PBEsol predicts that trigonal Co2NiGe2Si [P3m1, No. 156] has a density of states within about 0.2 eV of the Fermi level of 0.554 states/eV per atom.
PBEsol gives BeGeSb2 [P3m1] a density of states within about 0.2 eV of the Fermi level of 0.164 states/eV per atom and a mean Fermi velocity of 4.941 10⁵ m/s.